{"compound": "Hf₂Pd", "space_group": "I4/mmm, no. 139", "method": "r²SCAN", "g(EF) [per eV per atom]": 0.58}
{"compound": "SbOCl", "space_group": "P2₁/c, no. 14", "method": "r²SCAN", "elastic constant C46 [GPa]": 1.5}
{"compound": "NaAlMo₂O₈", "space_group": "P-3m1, no. 164", "method": "r²SCAN", "mean Bader atomic volume of sodium [Å³]": 8.9, "mean Bader atomic volume of aluminum [Å³]": 3.2, "mean Bader atomic volume of molybdenum [Å³]": 10.9, "mean Bader atomic volume of oxygen [Å³]": 16.5}
{"compound": "ScMoSi", "space_group": "Pnma, no. 62", "method": "r²SCAN", "main component Vzz of the EFG tensor at Sc [×10²¹ V/m²]": 1.23, "EFG asymmetry parameter η at the Sc site": 0.44, "absolute value of the nuclear quadrupole coupling constant of scandium [MHz]": 6.54, "maximum scandium nuclear quadrupole resonance (NQR) frequency [MHz]": 1.37, "main component Vzz of the EFG tensor at Mo [×10²¹ V/m²]": 5.27, "EFG asymmetry parameter η at the Mo site": 0.45}
{"compound": "TlNi₂S₂", "space_group": "I4/mmm, no. 139", "method": "r²SCAN", "interband imaginary permittivity ε″ at 0.5 eV": 22, "interband imaginary permittivity ε″ at 0.75 eV": 14, "interband imaginary permittivity ε″ at 1 eV": 16, "interband imaginary permittivity ε″ at 1.25 eV": 9.9, "interband imaginary permittivity ε″ at 1.5 eV": 8.5, "interband imaginary permittivity ε″ at 2 eV": 8.2}
{"compound": "Ba3MnTi2O9", "space_group": "P63mc", "method": "r²SCAN+U shifted to the HSE06 gap", "long-wavelength refractive index": 2.22, "ε_inf": 4.91, "589 nm refractive index": 2.30, "zero-frequency electronic birefringence Δn(0)": 0.012, "Δn(589 nm)": 0.016, "Abbe value": 20}
{"compound": "CsNpPo2", "space_group": "P63/mmc", "method": "r²SCAN+rVV10 shifted to the HSE06 gap", "calculated offset of the absorption onset above the band gap [eV]": 0.26, "lowest photon energy with direct absorption coefficient α_dir ≥ 10 μm⁻¹ [eV]": 2.24, "direct absorption coefficient at 589 nm [per μm]": 7.1, "ideal solar cell efficiency for a 0.5 μm thick absorber with direct absorption only [%]": 21.3}
{"compound": "Y₄Bi₂S₉", "space_group": "P-3c1, no. 165", "method": "r²SCAN+rVV10", "convex hull distance ΔE_hull [meV atom⁻¹]": 40, "crystal binding energy relative to isolated atoms [eV atom⁻¹]": 5.07, "calculated density [g/cm3]": 4.57, "energy of formation including the spin-orbit interaction [eV atom⁻¹]": -1.681}